Simulation summary

| Formula | Symmetry | Case | Method | Remark | Result |
|---|---|---|---|---|---|
| CaZrN2 | P4/mmm | P2/m order with 67% unlike pairs | r²SCAN+SOC | - | D(E) averaged from about 0.4 eV below to about 0.4 eV above EF 0.140 states/eV per atom |
| Ba2SrFe3O9 | P-3m1 | +0.75% shear strain between [11-20] and [1-100] | GGA-PBEsol | - | D(E) averaged from about 0.4 eV below to about 0.4 eV above EF 0.245 states/eV per atom; spin polarization P close to the Fermi level -28.09 %; largest local spin magnetic moment μ_spin 2.761 μB; E_strain 0.213 meV atom⁻¹; tangential stress 0.796 GPa |
| Ir4PtNi | #6 | - | HSE | - | D(E) averaged from about 0.4 eV below to about 0.4 eV above EF 0.696 states/eV per atom; spin polarization P close to the Fermi level 1.79 %; largest local spin magnetic moment μ_spin 1.394 μB |
| Nb3Si5C8 | #156 | - | optB88-vdW | - | D(E) averaged from about 0.4 eV below to about 0.4 eV above EF 0.352 states/eV per atom |
| Ba2YAuO6 | #123 | P4/mmm-type order, 67% pairs of dissimilar atoms | TASK | doubtful | D(E) averaged from about 0.4 eV below to about 0.4 eV above EF 0.662 states/eV per atom |
| Hf4Pt2In5 | #10 | ε_biax = -2.25% in the (001) plane, all other strains zero | GGA-PBEsol | - | D(E) averaged from about 0.4 eV below to about 0.4 eV above EF 0.518 states/eV per atom; E_strain 14.86 meV atom⁻¹; direction-averaged in-plane stress σip (positive for tension) -5.387 GPa |
| Ta6NbWC4N4 | Fmm2 | +2% uniaxial strain along [010] | HSE | - | D(E) averaged from about 0.4 eV below to about 0.4 eV above EF 0.346 states/eV per atom |
| Ta3ReS8 | #187 | - | rev-vdW-DF2 | - | D(E) averaged from about 0.4 eV below to about 0.4 eV above EF 0.625 states/eV per atom |
| PdPt3Si8 | Pm-3m | - | r²SCAN | doubtful | D(E) averaged from about 0.4 eV below to about 0.4 eV above EF 0.260 states/eV per atom |
| TiMo3Se6Te2 | #44 | - | r²SCAN+D3(BJ) | - | D(E) averaged from about 0.4 eV below to about 0.4 eV above EF 0.449 states/eV per atom |
| Hf3NbC2Si2 | P-6m2 | - | r²SCAN | - | D(E) averaged from about 0.4 eV below to about 0.4 eV above EF 0.376 states/eV per atom |
| Mg2Ge | Pnma | -0.8% biaxial strain in the (001) plane | r²SCAN | - | D(E) averaged from about 0.4 eV below to about 0.4 eV above EF 0.152 states/eV per atom; E_strain 1.110 meV atom⁻¹; direction-averaged in-plane stress σip (positive for tension) -1.049 GPa |
| Pd2ScTe3 | #164 | - | rev-vdW-DF2 | - | D(E) averaged from about 0.4 eV below to about 0.4 eV above EF 0.502 states/eV per atom |
| NbMoAs4 | #10 | - | GGA-PBEsol | - | D(E) averaged from about 0.4 eV below to about 0.4 eV above EF 0.360 states/eV per atom |
| Y6Ru4ZnCd | P4/mmm | at 1 GPa | GGA-PBEsol | - | D(E) averaged from about 0.4 eV below to about 0.4 eV above EF 0.620 states/eV per atom |
| TaRu4Al3 | #65 | - | SG4 | doubtful | D(E) averaged from about 0.4 eV below to about 0.4 eV above EF 0.539 states/eV per atom |